Computed values

r²SCAN run on Nb0.033Si0.967C [F-43m], chemically disordered alloy finished: ΔE_f = -0.24 eV/atom
r²SCAN run on cubic indium sesquioxide, Si–vacancy complex (SiIn–VIn) finished: metastable (−/0) acceptor level above the valence band = 1.43 eV, metastable (2−/−) double acceptor level above the valence band = 0.91 eV
r2SCAN with HSE06 band edges run on orthorhombic magnesium orthogermanate [Imma], O vacancy (VO), 8i site at (0.22, 0.25, 0.0), under the growth conditions most favorable for the defect finished: formation energy for E_F in the middle of the band gap = 1.63 eV
r2SCAN with HSE06 band edges run on Bi3InMo2O12 [C2/c], Sn on Bi's site, site 4e at 0 0.16 0.25, in the growth that favours it most finished: formation energy for E_F in the middle of the band gap = 1.63 eV
r2SCAN with HSE06 band edges run on orthorhombic Sc2SeS2 [Immm], Fe-on-Sc substitution (FeSc), in the growth limit that most favours this defect finished: defect formation energy of the +2 charge state for E_F at the valence band edge = 1.14 eV, defect formation energy of the +1 charge state for E_F at the valence band edge = 0.86 eV, defect formation energy of the 0 charge state for E_F at the valence band edge = 0.98 eV, defect formation energy of the -1 charge state for E_F at the valence band edge = 2.12 eV, defect formation energy of the -2 charge state for E_F at the valence band edge = 4.36 eV
HSE run on rhombohedral CaGe(BO3)2 [R-3], H interstitial (H_i) finished: (−/+) transition level above the valence band = 4.36 eV, (−/+) transition level below the conduction band = 2.35 eV
HSE run on orthorhombic Zr6O11 [Pmm2], (100) slab, outermost layer Zr3O6, subsurface Zr3O5, from the bulk band edges finished: electron affinity χ = 1.95 eV
r²SCAN run on tetragonal ordered SrIn0.5Ga3.5 [P-4m2], (112) slab, outermost layer 2 Ga, subsurface Sr2InGa3 finished: change in distance of the outermost Ga atoms from the slab midplane on relaxation = -0.12 angstrom